DFT results

We ran r2SCAN + T-matrix and Boltzmann transport on a substitutional Li atom in alpha-Ge (1×10²⁰ cm⁻³ defects in the -3 charge state, Li displaced on relaxation into an interstitial–vacancy-like pair, without phonon–carrier scattering) (remark: this method missed its lab check on dopants that give free carriers; rough, as its electronic state depends on the k-points; rough, as an atom is too loosely held to be harmonic; sensitive to a small gap between the defect's levels) and found that its phonon thermal conductivity at 200 K is 28.3 W/(m·K), its phonon thermal conductivity at 400 K is 18.3 W/(m·K) and its phonon thermal conductivity at 600 K is 13.9 W/(m·K).

When the gas-phase dissociation S(OH)⁻ → S⁻ + OH is calculated with ωB97M-V//ωB97X-D3(BJ) (remark: not checked against measurements), the dissociation energy (T = 0 K) is 2.82 eV.

When the B-B pair (B_Si–B_Si) in 4H-SiC (space group P6_3mc) (4H polytype, charge -1, spin 1/2, on the hexagonal site of Si and the hexagonal site of Si, about C1 symmetry, nucleus: B with 4 C at 1.67 to 1.79 Å, part of the defect, 1.67 Å from the atom with the most spin) is calculated with DD-PBE0 on HSE06 geometries, the isotropic component of the boron-11 hyperfine interaction is -18.1 MHz, the b(¹¹B) (A∥ = a + 2b) is 1.54 MHz, the ¹¹B nuclear quadrupole coupling eQV_zz/h is -0.56 MHz and the spin-up minus spin-down electron count in the atom's Voronoi cell is -0.002 electrons.

We ran PBEsol on the close-packed B-type step (triangular microfacet) on the (111) surface of Cu (space group Fm-3m) (9-fold coordinated Cu atom (neighbors within 3.03 Å) on the stepped (331) surface with 5.1 Å wide terraces and unreconstructed single-layer steps) and found that its outward displacement from the bulk position normal to the vicinal surface is -0.02 Å, its average change from bulk in the lengths of bonds to neighboring atoms is -0.6 % and its centre of the occupied d band (εd − EF) is -2.57 eV.

We ran HSE06+rVV10 on r2SCAN+rVV10 geometries on 1H-WS2 monolayer, free-standing, with one top-side S point vacancy and one V atom (remark: not checked against measurements; from below, a trap on the path costs more to leave) and found that its penetration barrier from above, relative to the landing site is 4.69 eV and its penetration barrier from below, relative to the landing site is 3.03 eV.

When the reaction RuCp2 → C10H9Ru* + H* (by C-H scission; RuCp2 = bis(cyclopentadienyl)ruthenium) at a full inhibitor layer of acetylacetone (enol) (bound by Hacac → C5H7O2* + ½ H2; 2.5 per nm²) on bare ruthenium(0001) (A = 1.57 nm², P = 10 Pa) is calculated with transition-state theory on rev-vdW-DF2//r2SCAN+rVV10 (remark: not checked against measurements; assumes that the H is carried off; the inhibitors move aside, over an unknown barrier; with estimated vibrations), the common logarithm of the net per-site reaction rate in s⁻¹ at 150 °C, competition from other reactions ignored is -7.7, the common logarithm of the net per-site reaction rate in s⁻¹ at 250 °C, competition from other reactions ignored is -6.3 and the common logarithm of the net per-site reaction rate in s⁻¹ at 350 °C, competition from other reactions ignored is -5.3.

We ran rev-vdW-DF2 on solid Co(iPr-amd)2 (molecular solid, space group C2/c, 2 f.u. per primitive cell, ordered approximation to the disordered crystal) and found that its dens. is 1.200 g cm⁻³, its unique-axis cell parameter is 9.501 Å and its lowest optical phonon frequency ω_opt(Γ) is 32 cm-1.

We ran r²SCAN on an In atom (with a share of the trapped electrons; neighbours O at 2.08, 2.17, 2.19 and 2.20 Å; nearest metal In at 2.92 Å; 2.45 Å from the defect) at an O vacancy holding one H (charge -1; as H on metal; the missing O was bonded to 4 In; nearest metals In at 2.2 Å, In at 2.4 Å, In at 2.5 Å, In at 2.6 Å and In at 2.6 Å) in amorphous In-Ga-Zn oxide (In:Ga:Zn = 10:1:1) (remark: a learned potential made the glass; it may ionize in a larger cell; metals trap two of the electrons, and in HSE06 such forms are almost never as stable as charge +1) and found that its gain ΔNs in sphere-integrated s-state occupation, referenced to the same atom in the defect-free system is 0.08.

We ran HSE06 on r2SCAN+rVV10 geometries on polar orthorhombic (Pca21) ZrO2 with Ba on 3.12% of the cation sites and compensating vacancies on 1.56% of the O sites ((111) film at 0% biaxial strain, one quasi-random Zr31BaO63 cell, uniform polarization reversal with oxygen crossing the cation planes, through Pbcm) (remark: not checked against measurements) and found that its polarization reversal barrier is 155.2 meV per formula unit.

We ran HSE06 + Boltzmann transport with a constant relaxation time on BaRh2Ge2 (space group I4/mmm) (structure optimized with r2SCAN) (remark: the same calculation in r2SCAN missed its lab check on Hall coefficients for a constant mean free path; the mean Hall coefficient's sign depends on the scattering that is assumed) and found that its 295 K ordinary Hall coeff. (low field, B along a, − for electrons, + for holes) is 11.7 ×10⁻¹⁰ m³/C, its 295 K low-field ordinary Hall coefficient (B along c, electrons negative, holes positive) is -6.33 ×10⁻¹⁰ m³/C and its low-field ordinary Hall constant at 295 K, averaged over field directions (positive if hole-like) is 5.70 ×10⁻¹⁰ m³/C.

We ran B2GP-PLYP-D3(BJ)//ωB97X-D3(BJ) on the gas-phase dissociative electron attachment e⁻ + CF3CH2CHF2 → CF3CH2CHF + F⁻ (parent molecule: 1,1,1,3,3-pentafluoropropane) (remark: not checked against measurements) and found that its thermochemical onset at 0 K is 1.64 eV.

When the P21/c phase of HfO2 (εxx = εyy = -3% referred to the polar phase's (111) plane, this phase's own lowest-energy orientation) is calculated with r2SCAN+rVV10 (remark: the monoclinic phase is strongly distorted), the average Z*_Born(Hf) is 5.15 e and the average Z*_Born(O) is -2.57 e.

When a Zn atom (neighbours O at 1.89, 1.94, 1.99 and 2.02 Å; nearest metal Ga at 3.05 Å; 3.98 Å from the defect) at an O vacancy (charge +2; the missing O was bonded to 3 In and 1 Zn; nearest metals Zn at 2.1 Å, In at 2.5 Å, In at 2.8 Å, In at 2.9 Å and Zn at 3.2 Å) in amorphous phase of In-Ga-Zn-O with 5:1:3 cation stoichiometry is calculated with r²SCAN (remark: such values missed their lab check; a learned potential made the glass; includes a lasting rearrangement of the glass; the sign means little, as η is near 1), the QCC C_Q for Zn-67 is -18.3 MHz and the η (EFG) is 0.94.

When an N atom (in H3N2; bonded to H and N, and to 2 Mo of the surface) of the adsorbed product of the step N2H4 → NHNH2* + H* (N2H4 dissociates at a bond to H) on Mo(110), with half a layer of O in threefold hollows (2×1) (coverage 0.89 per nm²) is calculated with RPBE ΔSCF on r2SCAN+rVV10 geometries (remark: not checked against measurements; the product may have lower forms), the work-function-corrected N 1s BE shift (adsorbate-free surface Φ added) relative to N bonded to 2 H and N in gas-phase N2H4 is -1.78 eV.

We ran scalar-relativistic r2SCAN on the Zn + Xe system (two neutral atoms in free space) (lowest-lying electronic state obtained) and found that its highest occupied molecular orbital energy at a separation of 2.2 Å is -4.34 eV, its highest occupied molecular orbital energy at a separation of 2.4 Å is -4.68 eV, its highest occupied molecular orbital energy at a separation of 2.6 Å is -5.02 eV, its highest occupied molecular orbital energy at a separation of 2.8 Å is -5.32 eV, its highest occupied molecular orbital energy at a separation of 3 Å is -5.57 eV and its highest occupied molecular orbital energy at a separation of 3.25 Å is -5.81 eV.

When C2 adsorbed on Si-terminated ZrSi2(021) (axes c < a < b) is calculated with rev-vdW-DF2 (remark: this method missed its lab check), the formation energy ΔEf with respect to gaseous CH4 and H2 is 3.23 eV.